Computed values

crystal & space group & system & functional & remark & overall reaction energy per atom removed [eV] \\
\hline
α-AlF3(01-12) with one added AlF3 unit & - & reaction Al* + 3 F* + 3 SiBr4(g) → AlBr3(g) + 3 SiFBr3(g) at the added Al atom (originally bonded to 5 F), 1.92 nm² cell & RPBE//r2SCAN+rVV10 & r2SCAN+rVV10 missed its lab check on which materials etch & 1.04 \\
non-crystalline HfO₂ with 6.7 F atoms per square nanometre & - & reaction Hf* + 4 F* + 4 HNMe2(g) → Hf vacancy + Hf(NMe2)4(g) + 4 HF(g) at a top Hf atom (originally bonded to 5 F and 1 O), 1.19 nm^2 surface supercell & RPBE//r2SCAN+rVV10 & r2SCAN+rVV10 missed its lab check on which materials etch; one patch of a glass that a learned potential made; the surface is metastable, as it has a lower form & 6.73 \\
amorphous HfF₄ (a-HfF₄) & - & reaction Hf* + 4 F* + SiCl4(g) → Hf vacancy + HfF3Cl(g) + SiFCl3(g) at a top Hf atom (originally bonded to 6 F), 1.39 nm^2 surface supercell & ωB97M-V//r2SCAN+rVV10 & r2SCAN+rVV10 missed its lab check on which materials etch; one site of one small amorphous model & 2.71 \\
bulk SnF4 & I4/mmm & etch reaction SnF4(s) + 3 HCl(g) → SnFCl3(g) + 3 HF(g) & ωB97M-V//r2SCAN+rVV10 & only r2SCAN+rVV10 has a lab check's verdict & 0.74 \\
fluorinated monoclinic ZrO₂(1̄11) surface at a F coverage of 18.0 nm⁻² & - & reaction Zr* + 4 F* + 2 HCl(g) → Zr vacancy + ZrF2Cl2(g) + 2 HF(g) at a top Zr atom (originally bonded to already come out onto the surface, 6.4 Å from its site, and has 6 F), with surface reconstruction, 1.33 nm² surface cell & rev-vdW-DF2//r2SCAN+rVV10 & r2SCAN+rVV10 missed its lab check on which materials etch; the surface has many rebuilt forms, and lower ones may exist; the surface is metastable, as it has a lower form & 2.47 \\
bulk MgCl2 & R-3m & etch reaction MgCl2(s) + PEt3(g) → MgCl2(PEt3)(g) & RPBE//r2SCAN+rVV10 & only r2SCAN+rVV10 has a lab check's verdict & 0.58 \\
fluorinated wurtzite ZnO(10-10), with 11.9 F per nm² & - & reaction Zn* + 2 F* + Hdmae(g) → Zn vacancy + ZnF(dmae)(g) + HF(g) (dmae = 2-dimethylaminoethoxide) at a top Zn atom (originally bonded to 4 F and 1 O), 1.34 nm² cell & HSE06-D3(BJ)//r2SCAN+rVV10 & r2SCAN+rVV10 missed its lab check on which materials etch; the surface is metastable, as it has a lower form & 2.29 \\
ScF₃(100) surface at its five-coordinated site & - & reaction Sc* + 3 F* + 2 HCOOH(g) → Sc vacancy + ScF(HCOO)2(g) + 2 HF(g) at a top Sc atom (originally bonded to 5 F), 1.62 nm^2 surface supercell & rev-vdW-DF2//r2SCAN+rVV10 & r2SCAN+rVV10 missed its lab check on which materials etch; the vacancy's form may be peculiar to r2SCAN+rVV10 & 4.72 \\
crystalline Y₂O₃ & Ia-3 & etch reaction 1/2 Y2O3(s) + 3 Hacac(g) → Y(acac)3(g) + 1.5 H2O(g) & RPBE//r2SCAN+rVV10 & only r2SCAN+rVV10 has a lab check's verdict & -0.67 \\
bulk MgO & Fm-3m & etch reaction MgO(s) + 2 HCl(g) + NH3(g) → MgCl2(NH3)(g) + H2O(g) & ωB97M-V//r2SCAN+rVV10 & only r2SCAN+rVV10 has a lab check's verdict & 0.20 \\
surface-fluorinated α-Al₂O₃(0001), 15.3 F nm⁻² & - & reaction Al* + 3 F* + 2 CH3OH(g) → Al vacancy + AlF(OCH3)2(g) + 2 HF(g) at a top Al atom (originally bonded to 3 O and 3 F), 1.37 nm^2 surface supercell & HSE06-D3(BJ)//r2SCAN+rVV10 & r2SCAN+rVV10 missed its lab check on which materials etch & 5.55 \\
crystalline LaF₃ & P-3c1 & etch reaction LaF3(s) + 2 CH3COOH(g) → LaF(CH3COO)2(g) + 2 HF(g) & r2SCAN+rVV10 & - & 4.26 \\
crystalline CuCl & F-43m & etch reaction CuCl(s) + CNCH3(g) → CuCl(CNCH3)(g) & HSE06-D3(BJ)//r2SCAN+rVV10 & only r2SCAN+rVV10 has a lab check's verdict & 0.25 \\
MgF₂(110) slab & - & reaction Mg* + 2 F* + 2 Hhfac(g) → Mg vacancy + Mg(hfac)2(g) + 2 HF(g) at a top Mg atom (originally bonded to 5 F), 1.58 nm^2 surface supercell & rev-vdW-DF2//r2SCAN+rVV10 & r2SCAN+rVV10 missed its lab check on which materials etch & 3.79 \\
HfF₄(100) with a single extra HfF₄ formula unit & - & reaction Hf* + 4 F* + 4 HCl(g) → HfCl4(g) + 4 HF(g) at the added Hf atom (originally bonded to 6 F), 1.52 nm^2 surface supercell & RPBE//r2SCAN+rVV10 & r2SCAN+rVV10 missed its lab check on which materials etch & 0.77 \\
LiF(100) & - & reaction Li* + F* + pyridine(g) → Li vacancy + LiF(py)(g) (py = pyridine) at a top Li atom (originally bonded to 5 F), 1.18 nm² cell & HSE06-D3(BJ)//r2SCAN+rVV10 & not checked against measurements & 3.24 \\
(010) surface of fluorinated β-Ga₂O₃, 11.6 F atoms/nm² & - & reaction Ga* + 3 F* + NMe3(g) → Ga vacancy + GaF3(NMe3)(g) at a top Ga atom (originally bonded to 3 F and 2 O), 1.37 nm^2 surface supercell & RPBE//r2SCAN+rVV10 & not checked against measurements; the surface is metastable, as it has a lower form & 0.86 \\
bare bixbyite In2O3(111) & - & reaction In* + 3 HCl(g) + THF(g) → In vacancy holding 3 H + InCl3(THF)(g) at a top In atom (originally bonded to 5 O), 1.78 nm² cell & r2SCAN+rVV10 & not checked against measurements; the last uptake includes an O atom's return to its site & -2.50 \\
ZnF₂(110) slab & - & reaction Zn* + 2 F* + 2 CH3OH(g) → Zn vacancy + Zn(OCH3)2(g) + 2 HF(g) at a top Zn atom (originally bonded to 5 F), 1.65 nm^2 surface supercell & r2SCAN+rVV10 & this method missed its lab check on which materials etch & 4.80 \\
amorphous HfOF₂ (a-HfOF₂) & - & reaction Hf* + 4 F* + 2 HCl(g) → Hf vacancy + HfF2Cl2(g) + 2 HF(g) at a top Hf atom (originally bonded to 6 F), 1.39 nm^2 surface supercell & r2SCAN+rVV10 & this method missed its lab check on which materials etch; one site of one small amorphous model & 3.32 \\
crystalline CuCl₂ & C2/m & etch reaction CuCl2(s) + HBr(g) → CuClBr(g) + HCl(g) & HSE06-D3(BJ)//r2SCAN+rVV10 & only r2SCAN+rVV10 has a lab check's verdict & 1.89 \\
β-ZrF4(100) & - & reaction Zr* + 4 F* + 3 NH3(g) → Zr vacancy + ZrF(NH2)3(g) + 3 HF(g) at a top Zr atom (originally bonded to 6 F), 1.54 nm² cell & HSE06-D3(BJ)//r2SCAN+rVV10 & r2SCAN+rVV10 missed its lab check on which materials etch & 6.73 \\
crystalline YF₃ & Pnma & etch reaction YF3(s) + 2 H(Me2amd)(g) → YF(Me2amd)2(g) + 2 HF(g) (Me2amd = N,N'-dimethylacetamidinate) & ωB97M-V//r2SCAN+rVV10 & only r2SCAN+rVV10 has a lab check's verdict & 5.20 \\
bare Cu2O(111) & - & reaction Cu* + CH3OH(g) → Cu vacancy holding 1 H + Cu(OCH3)(g) at a top Cu atom (originally bonded to 1 O), 1.24 nm² cell & HSE06-D3(BJ)//r2SCAN+rVV10 & r2SCAN+rVV10 missed its lab check on which materials etch; its electronic state is in doubt & 3.75 \\
bulk Mo & Im-3m & etch reaction Mo(s) + 2 Hhfac(g) → Mo(hfac)2(g) + H2(g) & rev-vdW-DF2//r2SCAN+rVV10 & only r2SCAN+rVV10 has a lab check's verdict; another spin state is close in energy & 1.67 \\
fluorinated monoclinic ZrO₂(1̄11) surface at a F coverage of 18.0 nm⁻² & - & reaction Zr* + 4 F* + Zn(C2H5)2(g) → Zr vacancy + ZrF3(C2H5)(g) + ZnF(C2H5)(g) at a top Zr atom (originally bonded to already come out onto the surface, 6.4 Å from its site, and has 6 F), with surface reconstruction, 1.33 nm² surface cell & rev-vdW-DF2//r2SCAN+rVV10 & r2SCAN+rVV10 missed its lab check on which materials etch; the surface has many rebuilt forms, and lower ones may exist; the surface is metastable, as it has a lower form & 3.13 \\
crystalline ZnCl₂ & Pna21 & etch reaction ZnCl2(s) + CH3CN(g) → ZnCl2(CH3CN)(g) & ωB97M-V//r2SCAN+rVV10 & only r2SCAN+rVV10 has a lab check's verdict & 0.94 \\
amorphous AlOF (a-AlOF) & - & reaction Al* + 3 F* + 3 H(Me2amd)(g) → Al vacancy + Al(Me2amd)3(g) + 3 HF(g) (Me2amd = N,N'-dimethylacetamidinate) at a top Al atom (originally bonded to 4 F and 2 O), with surface reconstruction, 1.39 nm² surface cell & r2SCAN+rVV10 & this method missed its lab check on which materials etch; one site of one small amorphous model & 6.52 \\
GaF₃(011̄2) with a single extra GaF₃ formula unit & - & reaction Ga* + 3 F* + 2 HCl(g) → GaFCl2(g) + 2 HF(g) at the added Ga atom (originally bonded to 6 F), 2.01 nm^2 surface supercell & rev-vdW-DF2//r2SCAN+rVV10 & r2SCAN+rVV10 missed its lab check on which materials etch & 1.39 \\
crystalline NiCl₂ & R-3m & etch reaction NiCl2(s) + 2 NH3(g) → NiCl2(NH3)2(g) & HSE06-D3(BJ)//r2SCAN+rVV10 & only r2SCAN+rVV10 has a lab check's verdict; another spin state is close in energy & 0.30 \\
CuI(110) & - & reaction Cu* + I* + 2 CO(g) → Cu vacancy + CuI(CO)2(g) at a top Cu atom (originally bonded to 3 I), 1.52 nm² cell & HSE06-D3(BJ)//r2SCAN+rVV10 & not checked against measurements; includes a rearrangement of the surface; the vacancy's form may be peculiar to r2SCAN+rVV10 & 2.31 \\